First-principles data

Task: estimate the r2SCAN+rVV10 result for Sc4HfCd (space group No. 123).
Answer: cell volume per atom 23.2 Å3/atom

Task: estimate the MACE-MPA-0 (machine-learned potential) result for SrInSiH (space group No. 156).
Answer: cell volume per atom 21.0 Å3/atom

Task: estimate the DFT-HSE06 result for CoNiCuSn (space group No. 47).
Answer: cell volume per atom 12.8 Å3/atom

Q: What does DFT (LDA) give for ScAu2NiB (space group No. 123)?
A: The cell volume per atom is 14.5 Å3/atom.

Task: estimate the rVV10 result for Zr2TiS3H3Br3 (space group No. 8).
Answer: cell volume per atom 17.7 Å3/atom

Task: estimate the PET-OMAD-S (machine-learned potential) result for Ir4RhAl5 (space group No. 83).
Answer: cell volume per atom 13.3 Å3/atom

Task: estimate the DFT-r2SCAN result for ZrNbF6 (space group No. 225).
Answer: cell volume per atom 18.0 Å3/atom

Q: What does HSE12s give for Hf2ZrCN2 (space group No. 156)?
A: The cell volume per atom is 12.0 Å3/atom.

Task: estimate the DFT-PBEsol result for Zr2N (space group No. 141).
Answer: cell volume per atom 16.0 Å3/atom

Q: What does mBEEF give for NaSnGaF6 (space group No. 149)?
A: The cell volume per atom is 14.6 Å3/atom.

Q: What does DFT-r2SCAN give for In3Al2SbS6 (space group No. 12)?
A: The cell volume per atom is 22.1 Å3/atom.

Task: estimate the DFT-r2SCAN result for Ca6Se3S2 (space group No. 12).
Answer: cell volume per atom 26.8 Å3/atom